r2SCAN+U gives Cs2PuCl4 in No. 139 a net magnetization of 0.26 T.